Within transition-state theory on ωB97M-V//r²SCAN+rVV10, the reaction [C7H17NO2Si]H* + Ru(EtCp)2 → [C7H17NO2Si]Ru(EtCp)* + EtCpH (Ru(EtCp)2 = bis(ethylcyclopentadienyl)ruthenium) at a full inhibitor layer of (3-aminopropyl)triethoxysilane (bound by APTES + H* → SiC7H18NO2* + C2H6O; 0.7 per nm²) on methylated a-SiO2 representing SiOCH, with surface densities of 2.8 nm⁻² for Si-CH3 and 1.4 nm⁻² for OH (1.45 nm² cell, gas at 10 Pa) (remark: not checked against measurements; an unconfirmed saddle; one patch of a glass that a learned potential made; the slab may have a lower form; with estimated vibrations) is found to have a Arrhenius activation energy of the reaction from the adsorbed state (250 °C) of 2.64 eV, a log10 of the rate constant of the reaction from the adsorbed state in s⁻¹ (250 °C) of -12.3 and a log10 of the reaction probability per collision (250 °C) of -23.0.
The reaction Hf(NEtMe)4 → HfC12H32N4(H)* (in which the surface's O-H bond parts, with what it took from the surface in brackets; Hf(NEtMe)4 = tetrakis(ethylmethylamido)hafnium) on amorphous HfO2 with 6.7 OH per 100 Å² of surface (1.19 nm² cell, gas at 10 Pa) was studied in transition-state theory on HSE06-D3(BJ)//r²SCAN+rVV10 (remark: r2SCAN+rVV10 missed its lab check on sticking probabilities; crowded by its periodic images; includes a rearrangement of the surface; one patch of a glass that a learned potential made; the product can fall back, so it assumes a further step that takes 1 s; with estimated vibrations), where its log10 of the net rate per site in s⁻¹, ignoring competing reactions (150 °C) equals 4.1, its log10 of the net rate per site in s⁻¹, ignoring competing reactions (250 °C) equals 4.1, its log10 of the net rate per site in s⁻¹, ignoring competing reactions (350 °C) equals 3.9 and its log10 of the net rate per site in s⁻¹, ignoring competing reactions (450 °C) equals 1.6.
Within RPBE//r²SCAN+rVV10, the reaction WCl4* + H2 → WHCl3* + HCl on O-terminated TiN(111) (a complete O layer on the sites of the next N layer, H on a third of the O) carrying the product of O-H* + WCl5 → O-WCl4* + HCl (0.93 nm² cell) (remark: not checked against measurements; a lower path may exist; the precursor's own reaction is doubtful) is found to have an activation barrier (from the adsorbed state) of 0.90 eV and a transition-state energy (relative to the separated reactants) of 1.22 eV.